Simulation summary

According to r2SCAN meta-GGA, intermetallic Ru2PtZn6 (space group No. 139) (remark: the magnetic order is undecided) has a net spin moment of 0.1 μB per atom.
At the r2SCAN meta-GGA level, Li48MoO22N (space group No. 6) shows a net spin moment of 0.0 μB per atom.
According to r2SCAN meta-GGA, scandium tantalum nitride (ScTaN) (space group No. 129) has a net spin moment of 0.0 μB per atom.
At the r2SCAN meta-GGA level, scandium titanium nitride (Sc4Ti20N13) (space group No. 12) shows a net spin moment of 0.0 μB per atom.
At the r2SCAN meta-GGA level, Y4Zr3O12 (space group P-1) shows a net spin moment of 0.0 μB per atom.
At the r2SCAN meta-GGA level, AgVMoTeO8 (space group No. 2) shows a net spin moment of 0.0 μB per atom.
At the r²SCAN+rVV10 level, barium hafnium oxide (Ba2HfO4) (space group No. 139) shows a net spin moment of 0.0 μB per atom.
According to r²SCAN+rVV10, ordered CsMg0.5Zn0.5As (space group No. 115) has a net spin moment of 0.0 μB per atom.